Calculated properties

Compound	Space group	Method	Mean atomic volume [A^3/atom]
AgAlSeS	I2$_{1}$2$_{1}$2$_{1}$	DFT (PBEsol)	22.3